First-principles data

Yb2MgSe4 (Fd-3m) by r²SCAN+rVV10 → DOS at EF with SOC 0.51 per eV per atom
Sc4NIBr4 (C2/m) by r²SCAN+rVV10 → DOS at EF with SOC 0.10 per eV per atom